First-principles data

Compound & Space group & System & Functional & Remark & Result \\
\hline
Cu$_{2}$ZnZrSe$_{4}$ & I$\bar{4}$2m & strained +1.5% in shear between [001] and [100] & hybrid DFT (HSE06) & - & calculated minimum direct band gap 1.807 eV \\
BaCaBeSb$_{2}$ & Cmc2$_{1}$ & - & DFT-PBEsol & doubtful: the gap is so narrow that the bands may be crossed or inverted & calculated minimum direct band gap 0.297 eV \\
BaGa$_{2}$Te$_{4}$ & P4/nbm & keeping the BaIn$_{2}$Te$_{4}$ lattice & hybrid DFT (HSE06) & - & calculated minimum direct band gap 1.398 eV \\
MgTlBiCl$_{6}$ & P312 & (11$\bar{2}$0) plane strained biaxially by +1.2% & hybrid DFT (HSE06) & - & calculated minimum direct band gap 4.605 eV; energy difference ΔE with respect to the unstrained lattice 0.604 meV/atom; average in-plane stress (σ$_{xx}$ + σ$_{yy}$)/2 (tensile > 0) 0.246 GPa \\
Cs$_{2}$PtF$_{4}$Cl$_{2}$ & I4/mmm & - & TPSS & - & calculated minimum direct band gap 2.208 eV \\
Cd$_{4}$Hg$_{2}$S$_{3}$TeSe$_{2}$ & Cm & (001) plane strained biaxially by -2.4% & HISS & - & calculated minimum direct band gap 0.960 eV; energy difference ΔE with respect to the unstrained lattice 9.603 meV/atom; average in-plane stress (σ$_{xx}$ + σ$_{yy}$)/2 (tensile > 0) -2.337 GPa \\
orthorhombic InVO$_{4}$ & - & - & DFT (r2SCAN) & - & calculated minimum direct band gap 3.538 eV \\
Ca$_{3}$Ga$_{3}$Ge$_{2}$SbO$_{14}$ & P321 & - & hybrid DFT (HSE06) & - & calculated minimum direct band gap 5.212 eV \\